Relaxed structures from a DFT study of interstitial N at the threading edge (a-type) dislocation in AlN (P63mc)

They can include metastable forms and reference structures, such as a clean host or a free molecule. Learned potentials proposed many of the starting structures, and made any amorphous part.

The defect in the perfect supercell (Al336N337, charge -1), relaxed in r2SCAN:
673
Lattice="17.088 -18.8346 0 20.1949 18.8346 0 0 0 9.9566" pbc="T T T"
Al 3.366 1.943 0.128
N 1.852 1.069 0.21
N 16.99 -17.021 1.91
N 18.655 -14.354 1.878
N 15.523 -14.339 1.865
N 21.785 -14.308 1.889
N 10.871 -11.656 1.882
N 13.978 -11.656 1.88
N 17.089 -11.659 1.881
N 20.201 -11.653 1.887
N 23.321 -11.64 1.889
N 9.32 -8.967 1.884
N 12.427 -8.968 1.884
N 15.535 -8.969 1.884
N 18.642 -8.967 1.886
N 21.751 -8.964 1.888
N 24.863 -8.96 1.888
N 7.768 -6.277 1.883
N 10.875 -6.278 1.885
N 13.982 -6.279 1.886
N 17.088 -6.279 1.887
N 20.194 -6.277 1.887
N 23.302 -6.276 1.888
N 26.41 -6.274 1.887
N 29.514 -6.279 1.885
N 6.215 -3.586 1.881
N 9.324 -3.588 1.885
N 12.43 -3.589 1.887
N 15.536 -3.589 1.887
N 18.641 -3.588 1.888
N 21.747 -3.587 1.888
N 24.852 -3.586 1.887
N 27.957 -3.587 1.885
N 31.06 -3.591 1.882
N 1.522 -0.991 1.91
N 4.665 -0.884 1.878
N 7.777 -0.895 1.887
N 10.882 -0.898 1.888
N 13.986 -0.899 1.888
N 17.09 -0.898 1.888
N 20.194 -0.897 1.888
N 23.298 -0.896 1.887
N 26.402 -0.896 1.885
N 29.504 -0.897 1.883
N 32.604 -0.9 1.878
N 35.703 -0.911 1.858
N 6.27 1.803 1.889
N 9.349 1.798 1.889
N 12.442 1.794 1.889
N 15.541 1.793 1.888
N 18.643 1.793 1.888
N 21.747 1.794 1.887
N 24.849 1.795 1.886
N 27.95 1.796 1.884
N 31.045 1.797 1.881
N 34.128 1.798 1.877
N 7.79 4.497 1.892
N 10.889 4.489 1.889
N 13.989 4.484 1.888
N 17.092 4.483 1.887
N 20.196 4.483 1.887
N 23.3 4.485 1.886
N 26.404 4.486 1.885
N 29.508 4.488 1.883
N 32.612 4.489 1.879
N 9.333 7.183 1.889
N 12.435 7.176 1.888
N 15.537 7.171 1.887
N 18.643 7.171 1.886
N 21.749 7.173 1.885
N 24.854 7.175 1.884
N 27.96 7.177 1.884
N 10.879 9.869 1.888
N 13.982 9.863 1.886
N 17.086 9.856 1.885
N 20.194 9.859 1.883
N 23.302 9.863 1.883
N 26.409 9.866 1.883
N 15.529 12.55 1.883
N 18.632 12.537 1.881
N 21.747 12.547 1.88
N 24.857 12.553 1.88
N 17.075 15.235 1.879
N 20.174 15.205 1.878
N 23.306 15.233 1.865
N 3.272 1.889 2.025
Al 1.584 0.915 2.204
Al 13.978 -15.25 2.462
Al 17.078 -15.247 2.455
Al 20.23 -15.191 2.525
Al 12.427 -12.557 2.47
Al 15.533 -12.56 2.466
Al 18.643 -12.563 2.468
Al 21.765 -12.532 2.482
Al 10.873 -9.865 2.473
Al 13.981 -9.868 2.472
Al 17.089 -9.871 2.473
Al 20.196 -9.865 2.476
Al 23.309 -9.854 2.479
Al 26.414 -9.861 2.478
Al 9.319 -7.173 2.473
Al 12.427 -7.176 2.474
Al 15.535 -7.179 2.475
Al 18.641 -7.177 2.476
Al 21.748 -7.174 2.477
Al 24.857 -7.169 2.478
Al 27.963 -7.173 2.476
Al 4.657 -4.483 2.466
Al 7.764 -4.481 2.472
Al 10.874 -4.485 2.475
Al 13.981 -4.487 2.476
Al 17.088 -4.487 2.477
Al 20.194 -4.486 2.477
Al 23.301 -4.483 2.477
Al 26.407 -4.482 2.476
Al 29.512 -4.484 2.474
Al 3.102 -1.801 2.456
Al 6.21 -1.789 2.468
Al 9.323 -1.795 2.476
Al 12.431 -1.796 2.477
Al 15.536 -1.797 2.477
Al 18.642 -1.796 2.477
Al 21.747 -1.794 2.477
Al 24.852 -1.793 2.476
Al 27.957 -1.793 2.474
Al 31.061 -1.795 2.471
Al 34.165 -1.799 2.462
Al 4.727 0.898 2.525
Al 7.798 0.898 2.482
Al 10.889 0.895 2.479
Al 13.989 0.895 2.478
Al 17.092 0.895 2.478
Al 20.195 0.896 2.477
Al 23.3 0.897 2.476
Al 26.403 0.898 2.475
Al 29.504 0.897 2.473
Al 32.6 0.895 2.47
Al 35.686 0.884 2.456
Al 6.23 3.596 2.479
Al 9.334 3.591 2.48
Al 12.436 3.587 2.478
Al 15.54 3.586 2.478
Al 18.644 3.587 2.477
Al 21.749 3.588 2.476
Al 24.854 3.589 2.475
Al 27.959 3.589 2.473
Al 31.065 3.588 2.47
Al 7.778 6.287 2.48
Al 10.882 6.281 2.479
Al 13.985 6.277 2.478
Al 17.091 6.277 2.476
Al 20.197 6.278 2.475
Al 23.302 6.279 2.474
Al 26.408 6.28 2.474
Al 29.514 6.28 2.472
Al 12.43 8.97 2.477
Al 15.534 8.966 2.476
Al 18.642 8.967 2.474
Al 21.749 8.97 2.473
Al 24.855 8.971 2.473
Al 27.961 8.971 2.473
Al 13.979 11.658 2.475
Al 17.082 11.652 2.474
Al 20.193 11.658 2.47
Al 23.301 11.661 2.47
Al 26.407 11.662 2.471
Al 15.528 14.347 2.471
Al 18.628 14.334 2.47
Al 21.744 14.351 2.462
Al 20.161 17.011 2.456
N 17.087 -15.218 4.345
N 3.131 -1.808 4.346
N 1.559 0.901 4.277
N 35.689 0.877 4.345
N 20.157 17.017 4.345
N 13.976 -15.246 4.363
N 20.208 -15.206 4.408
N 12.424 -12.554 4.37
N 15.532 -12.552 4.368
N 18.645 -12.548 4.37
N 21.761 -12.54 4.381
N 10.873 -9.864 4.373
N 13.98 -9.864 4.372
N 17.088 -9.864 4.373
N 20.198 -9.861 4.376
N 23.308 -9.855 4.378
N 26.413 -9.861 4.378
N 9.321 -7.174 4.373
N 12.428 -7.175 4.374
N 15.535 -7.176 4.375
N 18.642 -7.175 4.376
N 21.749 -7.172 4.377
N 24.856 -7.17 4.377
N 27.961 -7.174 4.376
N 4.663 -4.488 4.368
N 7.77 -4.484 4.373
N 10.876 -4.485 4.375
N 13.983 -4.486 4.376
N 17.089 -4.486 4.376
N 20.194 -4.484 4.377
N 23.3 -4.483 4.377
N 26.405 -4.483 4.375
N 29.509 -4.486 4.373
N 6.223 -1.795 4.37
N 9.328 -1.794 4.376
N 12.433 -1.796 4.377
N 15.537 -1.796 4.377
N 18.642 -1.795 4.377
N 21.747 -1.794 4.377
N 24.851 -1.793 4.375
N 27.954 -1.794 4.374
N 31.056 -1.797 4.37
N 34.158 -1.803 4.365
N 4.702 0.888 4.408
N 7.789 0.899 4.381
N 10.888 0.896 4.378
N 13.989 0.895 4.378
N 17.092 0.895 4.377
N 20.195 0.896 4.377
N 23.299 0.897 4.376
N 26.401 0.897 4.374
N 29.503 0.897 4.372
N 32.601 0.894 4.369
N 6.228 3.595 4.379
N 9.333 3.591 4.379
N 12.436 3.587 4.378
N 15.539 3.586 4.377
N 18.644 3.586 4.376
N 21.748 3.587 4.376
N 24.853 3.588 4.375
N 27.957 3.589 4.373
N 31.062 3.589 4.37
N 7.777 6.286 4.379
N 10.881 6.28 4.378
N 13.985 6.277 4.377
N 17.09 6.276 4.376
N 20.196 6.276 4.375
N 23.302 6.278 4.374
N 26.407 6.279 4.373
N 29.513 6.28 4.372
N 12.429 8.969 4.377
N 15.533 8.964 4.375
N 18.641 8.965 4.374
N 21.749 8.967 4.373
N 24.855 8.969 4.373
N 27.961 8.97 4.373
N 13.977 11.656 4.374
N 17.081 11.651 4.373
N 20.193 11.654 4.37
N 23.302 11.657 4.37
N 26.409 11.659 4.372
N 15.524 14.344 4.37
N 18.628 14.335 4.369
N 21.747 14.347 4.363
Al 17.077 -17.047 4.843
Al 1.542 -0.903 4.843
Al 3.102 1.791 4.891
Al 15.535 -14.354 4.954
Al 18.636 -14.347 4.968
Al 21.764 -14.338 4.979
Al 10.874 -11.66 4.961
Al 13.981 -11.662 4.96
Al 17.088 -11.664 4.96
Al 20.196 -11.66 4.965
Al 23.311 -11.651 4.969
Al 9.32 -8.968 4.962
Al 12.428 -8.97 4.962
Al 15.535 -8.972 4.963
Al 18.641 -8.972 4.964
Al 21.749 -8.968 4.967
Al 24.86 -8.963 4.967
Al 7.766 -6.276 4.962
Al 10.874 -6.279 4.963
Al 13.981 -6.281 4.964
Al 17.088 -6.281 4.965
Al 20.194 -6.279 4.966
Al 23.302 -6.277 4.966
Al 26.41 -6.275 4.966
Al 29.515 -6.277 4.964
Al 6.212 -3.585 4.959
Al 9.32 -3.587 4.964
Al 12.428 -3.589 4.965
Al 15.535 -3.59 4.966
Al 18.641 -3.59 4.966
Al 21.747 -3.588 4.966
Al 24.854 -3.586 4.965
Al 27.96 -3.586 4.964
Al 31.066 -3.588 4.961
Al 4.661 -0.903 4.968
Al 7.769 -0.897 4.965
Al 10.877 -0.898 4.966
Al 13.984 -0.899 4.966
Al 17.089 -0.899 4.966
Al 20.194 -0.898 4.966
Al 23.3 -0.897 4.965
Al 26.405 -0.896 4.964
Al 29.511 -0.896 4.962
Al 32.616 -0.898 4.957
Al 35.72 -0.901 4.955
Al 6.233 1.8 4.979
Al 9.334 1.796 4.969
Al 12.436 1.793 4.968
Al 15.539 1.792 4.967
Al 18.643 1.793 4.966
Al 21.748 1.794 4.965
Al 24.852 1.795 4.964
Al 27.957 1.795 4.963
Al 31.061 1.794 4.96
Al 34.167 1.788 4.954
Al 7.777 4.489 4.968
Al 10.882 4.486 4.968
Al 13.987 4.484 4.967
Al 17.091 4.484 4.966
Al 20.196 4.485 4.965
Al 23.301 4.486 4.964
Al 26.407 4.486 4.963
Al 29.514 4.486 4.961
Al 32.622 4.482 4.956
Al 9.328 7.179 4.968
Al 12.432 7.176 4.967
Al 15.537 7.174 4.966
Al 18.643 7.175 4.965
Al 21.749 7.176 4.963
Al 24.855 7.177 4.963
Al 27.962 7.177 4.962
Al 10.877 9.868 4.966
Al 13.982 9.865 4.965
Al 17.087 9.863 4.964
Al 20.195 9.866 4.962
Al 23.301 9.868 4.961
Al 26.408 9.868 4.962
Al 15.532 12.555 4.962
Al 18.637 12.551 4.961
Al 21.746 12.56 4.957
Al 24.854 12.559 4.959
Al 17.082 15.244 4.957
Al 20.185 15.244 4.954
Al 23.298 15.251 4.954
N 17.035 -17.023 6.728
N 1.542 -0.951 6.728
N 3.1 1.789 6.83
N 34.154 1.795 6.85
N 20.184 15.229 6.85
N 18.643 -14.352 6.866
N 15.528 -14.349 6.854
N 21.769 -14.341 6.872
N 10.871 -11.657 6.861
N 13.98 -11.659 6.86
N 17.091 -11.661 6.861
N 20.197 -11.659 6.866
N 23.314 -11.65 6.867
N 9.32 -8.967 6.862
N 12.428 -8.969 6.862
N 15.536 -8.97 6.863
N 18.642 -8.969 6.864
N 21.75 -8.967 6.866
N 24.861 -8.963 6.866
N 7.767 -6.276 6.862
N 10.875 -6.278 6.863
N 13.982 -6.28 6.864
N 17.088 -6.279 6.865
N 20.195 -6.278 6.866
N 23.302 -6.276 6.866
N 26.409 -6.275 6.865
N 29.514 -6.278 6.864
N 6.214 -3.584 6.86
N 9.322 -3.587 6.864
N 12.43 -3.589 6.865
N 15.536 -3.589 6.866
N 18.641 -3.589 6.866
N 21.747 -3.587 6.866
N 24.852 -3.586 6.865
N 27.958 -3.587 6.863
N 31.063 -3.59 6.861
N 4.66 -0.895 6.866
N 7.77 -0.896 6.866
N 10.879 -0.898 6.866
N 13.985 -0.899 6.866
N 17.089 -0.898 6.866
N 20.194 -0.897 6.866
N 23.299 -0.896 6.865
N 26.403 -0.896 6.864
N 29.507 -0.897 6.861
N 32.611 -0.899 6.856
N 35.722 -0.9 6.857
N 6.233 1.806 6.872
N 9.336 1.798 6.867
N 12.438 1.794 6.867
N 15.54 1.793 6.866
N 18.643 1.793 6.866
N 21.747 1.794 6.865
N 24.85 1.795 6.864
N 27.953 1.796 6.862
N 31.053 1.796 6.858
N 7.784 4.493 6.868
N 10.886 4.488 6.867
N 13.988 4.484 6.866
N 17.091 4.483 6.866
N 20.196 4.483 6.865
N 23.3 4.485 6.864
N 26.404 4.486 6.863
N 29.509 4.487 6.861
N 32.614 4.487 6.856
N 9.331 7.181 6.867
N 12.434 7.176 6.866
N 15.537 7.172 6.865
N 18.643 7.172 6.864
N 21.749 7.174 6.863
N 24.854 7.176 6.863
N 27.96 7.177 6.862
N 10.878 9.868 6.866
N 13.982 9.864 6.864
N 17.087 9.859 6.863
N 20.194 9.861 6.861
N 23.302 9.864 6.861
N 26.408 9.867 6.862
N 18.636 12.544 6.858
N 21.746 12.55 6.856
N 15.531 12.552 6.862
N 24.855 12.556 6.859
N 17.08 15.241 6.856
N 23.3 15.242 6.854
Al 1.498 0.865 7.229
Al 13.977 -15.252 7.442
Al 17.085 -15.277 7.421
Al 20.203 -15.257 7.441
Al 12.427 -12.558 7.448
Al 15.536 -12.564 7.446
Al 4.655 -4.478 7.446
Al 3.079 -1.78 7.421
Al 31.065 -1.794 7.449
Al 34.173 -1.794 7.446
Al 4.656 0.909 7.441
Al 29.508 0.898 7.45
Al 32.613 0.897 7.446
Al 35.728 0.904 7.444
Al 31.066 3.588 7.448
Al 20.193 11.659 7.449
Al 23.3 11.662 7.448
Al 15.532 14.35 7.45
Al 18.636 14.345 7.446
Al 21.741 14.351 7.442
Al 20.2 17.038 7.444
Al 18.643 -12.567 7.457
Al 21.756 -12.55 7.454
Al 10.873 -9.866 7.451
Al 13.982 -9.87 7.451
Al 17.089 -9.873 7.452
Al 20.195 -9.869 7.455
Al 23.306 -9.86 7.456
Al 26.413 -9.862 7.456
Al 9.319 -7.173 7.452
Al 12.427 -7.177 7.453
Al 15.535 -7.179 7.453
Al 18.641 -7.178 7.454
Al 21.748 -7.175 7.455
Al 24.857 -7.171 7.455
Al 27.963 -7.173 7.455
Al 7.763 -4.48 7.451
Al 10.873 -4.485 7.453
Al 13.981 -4.487 7.454
Al 17.088 -4.488 7.455
Al 20.194 -4.486 7.455
Al 23.301 -4.484 7.455
Al 26.408 -4.482 7.454
Al 29.514 -4.483 7.452
Al 6.206 -1.787 7.457
Al 9.32 -1.793 7.454
Al 12.429 -1.796 7.455
Al 15.536 -1.796 7.455
Al 18.642 -1.796 7.455
Al 21.747 -1.794 7.455
Al 24.853 -1.793 7.454
Al 27.959 -1.793 7.452
Al 7.778 0.899 7.454
Al 10.883 0.896 7.456
Al 13.987 0.895 7.456
Al 17.091 0.895 7.456
Al 20.195 0.896 7.455
Al 23.3 0.897 7.454
Al 26.404 0.898 7.453
Al 6.228 3.595 7.462
Al 9.331 3.59 7.457
Al 12.435 3.587 7.456
Al 15.539 3.586 7.456
Al 18.644 3.587 7.455
Al 21.749 3.588 7.454
Al 24.854 3.589 7.453
Al 27.959 3.589 7.451
Al 7.776 6.284 7.457
Al 10.881 6.28 7.456
Al 13.985 6.278 7.455
Al 17.091 6.277 7.454
Al 20.196 6.278 7.453
Al 23.302 6.28 7.453
Al 26.408 6.28 7.452
Al 29.515 6.28 7.45
Al 12.43 8.97 7.455
Al 15.535 8.967 7.454
Al 18.642 8.968 7.452
Al 21.749 8.97 7.451
Al 24.855 8.971 7.451
Al 27.961 8.971 7.451
Al 13.98 11.659 7.453
Al 17.085 11.656 7.451
Al 26.406 11.664 7.45
N 1.058 0.611 8.968
N 17.097 -15.27 9.326
N 13.967 -15.241 9.342
N 20.265 -15.187 9.338
N 12.423 -12.552 9.348
N 15.537 -12.561 9.345
N 4.658 -4.479 9.345
N 3.092 -1.774 9.326
N 31.053 -1.798 9.348
N 34.149 -1.808 9.341
N 4.748 0.928 9.338
N 29.495 0.897 9.349
N 32.579 0.894 9.343
N 35.634 0.901 9.346
N 31.059 3.591 9.348
N 17.078 11.645 9.35
N 20.193 11.651 9.349
N 23.303 11.656 9.348
N 26.408 11.662 9.35
N 15.522 14.341 9.349
N 18.617 14.316 9.344
N 21.746 14.337 9.342
N 20.15 16.958 9.346
N 18.648 -12.565 9.356
N 21.771 -12.517 9.351
N 10.872 -9.863 9.351
N 13.981 -9.867 9.351
N 17.09 -9.87 9.352
N 20.197 -9.861 9.354
N 26.414 -9.859 9.356
N 23.311 -9.849 9.354
N 9.32 -7.173 9.352
N 12.428 -7.176 9.352
N 15.535 -7.177 9.353
N 18.641 -7.175 9.354
N 21.748 -7.171 9.355
N 24.857 -7.168 9.355
N 27.961 -7.173 9.354
N 7.766 -4.48 9.351
N 10.876 -4.485 9.353
N 13.983 -4.487 9.354
N 17.088 -4.486 9.355
N 20.194 -4.485 9.355
N 23.3 -4.483 9.355
N 26.405 -4.482 9.354
N 29.508 -4.486 9.352
N 6.211 -1.783 9.355
N 9.327 -1.795 9.354
N 12.433 -1.796 9.355
N 15.538 -1.796 9.355
N 18.642 -1.795 9.355
N 21.746 -1.794 9.355
N 24.85 -1.793 9.354
N 27.953 -1.794 9.352
N 7.813 0.896 9.351
N 10.895 0.895 9.355
N 13.991 0.894 9.355
N 17.092 0.895 9.355
N 20.195 0.895 9.355
N 23.298 0.896 9.354
N 26.399 0.897 9.352
N 6.247 3.606 9.364
N 9.34 3.592 9.357
N 12.439 3.587 9.356
N 15.54 3.585 9.355
N 18.644 3.585 9.355
N 21.748 3.587 9.354
N 24.852 3.588 9.353
N 27.955 3.59 9.351
N 7.782 6.291 9.357
N 10.883 6.281 9.356
N 13.985 6.276 9.355
N 17.09 6.275 9.354
N 20.196 6.276 9.353
N 23.302 6.278 9.352
N 26.407 6.28 9.351
N 29.512 6.282 9.35
N 12.429 8.969 9.355
N 15.532 8.963 9.353
N 18.641 8.964 9.352
N 21.749 8.966 9.351
N 24.856 8.969 9.351
N 27.961 8.971 9.351
N 13.976 11.655 9.352
Al 17.061 -17.072 9.946
Al 15.542 -14.368 9.922
Al 18.658 -14.386 9.933
Al 21.792 -14.297 9.945
Al 10.873 -11.658 9.939
Al 13.984 -11.666 9.937
Al 17.092 -11.672 9.938
Al 20.197 -11.66 9.943
Al 23.319 -11.639 9.946
Al 9.32 -8.967 9.94
Al 12.429 -8.972 9.94
Al 15.536 -8.975 9.941
Al 18.641 -8.972 9.942
Al 21.749 -8.967 9.944
Al 24.862 -8.96 9.945
Al 7.764 -6.273 9.94
Al 10.874 -6.279 9.942
Al 13.981 -6.282 9.942
Al 17.087 -6.282 9.943
Al 20.194 -6.28 9.944
Al 23.302 -6.277 9.944
Al 26.41 -6.274 9.944
Al 29.515 -6.277 9.942
Al 6.206 -3.577 9.937
Al 9.319 -3.587 9.942
Al 12.428 -3.59 9.943
Al 15.535 -3.591 9.944
Al 18.641 -3.59 9.944
Al 21.747 -3.588 9.944
Al 24.853 -3.586 9.943
Al 27.96 -3.586 9.942
Al 31.065 -3.588 9.939
Al 1.513 -0.905 9.946
Al 4.639 -0.865 9.933
Al 7.769 -0.896 9.943
Al 10.878 -0.899 9.944
Al 13.984 -0.899 9.944
Al 17.089 -0.899 9.945
Al 20.194 -0.898 9.944
Al 23.299 -0.897 9.944
Al 26.404 -0.896 9.942
Al 29.509 -0.896 9.939
Al 32.612 -0.897 9.933
Al 35.719 -0.902 9.909
Al 6.283 1.804 9.945
Al 9.349 1.796 9.946
Al 12.44 1.793 9.946
Al 15.541 1.792 9.945
Al 18.644 1.793 9.944
Al 21.747 1.794 9.944
Al 24.851 1.795 9.943
Al 27.953 1.796 9.941
Al 31.049 1.795 9.938
Al 34.132 1.794 9.937
Al 10.887 4.488 9.947
Al 13.988 4.484 9.945
Al 17.092 4.484 9.944
Al 20.196 4.484 9.943
Al 23.301 4.486 9.943
Al 26.406 4.487 9.941
Al 29.511 4.487 9.939
Al 32.619 4.487 9.936
Al 9.332 7.183 9.946
Al 12.434 7.177 9.945
Al 15.537 7.173 9.944
Al 18.643 7.174 9.943
Al 21.749 7.176 9.942
Al 24.855 7.177 9.941
Al 27.961 7.178 9.94
Al 10.878 9.87 9.945
Al 13.982 9.865 9.943
Al 17.086 9.859 9.942
Al 20.195 9.863 9.94
Al 23.302 9.867 9.939
Al 26.407 9.87 9.94
Al 18.632 12.541 9.938
Al 15.532 12.553 9.94
Al 21.748 12.554 9.937
Al 24.851 12.564 9.936
Al 17.082 15.241 9.934
Al 20.173 15.211 9.937
Al 23.29 15.264 9.922
Al 7.792 4.497 9.951
